Computed values

PbSnO4 (P2/c) / r2SCAN / mass density: 8.43 g/cm³ / E_hull (compound itself excluded from the hull): 15 meV/atom / cohesive energy of the solid: 4.27 eV/atom
orthorhombic Sr₂Pd₂Bi₃ (Cmcm) / r2SCAN+rVV10 / mass density: 8.74 g/cm³ / E_hull (compound itself excluded from the hull): 45 meV/atom / cohesive energy of the solid: 3.60 eV/atom / DOS at the Fermi level: 0.33 per eV per atom
rhombohedral LuCuO₂ (R3̄m) / r2SCAN / mass density: 7.76 g/cm³ / cohesive energy of the solid: 6.05 eV/atom
triclinic Nb₁₆CoRu₈B₁₆ (P1), spin polarisation off / r2SCAN / mass density: 8.58 g/cm³ / cohesive energy of the solid: 6.83 eV/atom / DOS at the Fermi level: 0.515 per eV per atom
orthorhombic Hg₂TeO₅ (Pna2₁) / r2SCAN / mass density: 9.27 g/cm³ / E_hull (compound itself excluded from the hull): 11 meV/atom / cohesive energy of the solid: 2.91 eV/atom
monoclinic As₂TeSe₂ (P2₁/c) / r2SCAN+rVV10 / mass density: 5.23 g/cm³ / E_hull (compound itself excluded from the hull): -2 meV/atom / cohesive energy of the solid: 2.90 eV/atom
triclinic Ti₂VO₄ (P1̄) / r2SCAN+U / mass density: 4.32 g/cm³ / E_hull (compound itself excluded from the hull): 153 meV/atom / DOS at the Fermi level: 0.03 per eV per atom
monoclinic Cu(CO)(HSO₄) (P2₁/c) / r2SCAN+rVV10 / mass density: 2.76 g/cm³ / E_hull (compound itself excluded from the hull): 145 meV/atom / cohesive energy of the solid: 4.56 eV/atom
trigonal Zr₆O₂N (P3̄1m) / r2SCAN / mass density: 6.87 g/cm³ / E_hull (compound itself excluded from the hull): 13 meV/atom / cohesive energy of the solid: 6.73 eV/atom / DOS at the Fermi level: 0.57 per eV per atom
monoclinic Tl₂Ti₄O₉ (C2/m) / r2SCAN / mass density: 5.88 g/cm³ / E_hull (compound itself excluded from the hull): 1 meV/atom / cohesive energy of the solid: 6.07 eV/atom
tetragonal Te₅O₄F₂₂ (I4₁/a) / r2SCAN+rVV10 / mass density: 4.27 g/cm³ / E_hull (compound itself excluded from the hull): 8 meV/atom / cohesive energy of the solid: 3.41 eV/atom
tetragonal YAu₂Si₂ (I4/mmm) / LDA / mass density: 10.17 g/cm³ / E_hull (compound itself excluded from the hull): -16 meV/atom / DOS at the Fermi level: 0.24 per eV per atom
Ni16GeP5 (P-1) / r2SCAN / mass density: 8.24 g/cm³ / E_hull (compound itself excluded from the hull): -5 meV/atom / cohesive energy of the solid: 4.77 eV/atom / DOS at the Fermi level: 0.46 per eV per atom
Mn17Fe13O40 (P-1) / r2SCAN+U / mass density: 4.90 g/cm³ / E_hull (compound itself excluded from the hull): 11 meV/atom
cubic HfZn₃ (Pm3̄m) / r2SCAN / mass density: 9.74 g/cm³ / E_hull (compound itself excluded from the hull): 26 meV/atom / cohesive energy of the solid: 2.91 eV/atom / DOS at the Fermi level: 0.57 per eV per atom
tetragonal La₁₆MnPd₃₁B₃₂C₁₆ (I4̄2m) / PBEsol / mass density: 8.10 g/cm³ / E_hull (compound itself excluded from the hull): 25 meV/atom / DOS at the Fermi level: 0.38 per eV per atom